- full-Heusler Co2MnGa, +4.5% [111] uniaxial strain, lateral dimensions fixed: PET-OMat-S (machine-learned potential) energy relative to the unstrained cell 22.80 meV/atom, uniaxial stress, positive in tension 12.90 GPa
- ordered Sn0.25Si0.75 (Cm), (001) in-plane biaxial strain of +1.5%: PBEsol calculated band gap 0.22 eV
- MgZn4Se2Te3 (R3m), +1% uniaxial strain along [1-100]: HSE06 lowest optical phonon at the zone centre (negative if imaginary) 28.82 cm⁻¹
- AlAsSiS (P3m1): rev-vdW-DF2 bulk modulus 33 GPa
- HfZrCoNi (Amm2), +2% biaxial strain in the (001) plane: AM05 calculated band gap 0.00 eV
- MgZn2O3 (P3m1): r2SCAN energy of formation -2.07 eV per atom
- Ag2AlF5 (Immm): PET-MAD-S 1.6 (machine-learned potential) (remark: without LO-TO splitting) top optical phonon 603 cm⁻¹
- WAu5 (Cmmm), in the unit cell of WIr5: r2SCAN density of states within about 0.2 eV of the Fermi level 0.834 states/eV per atom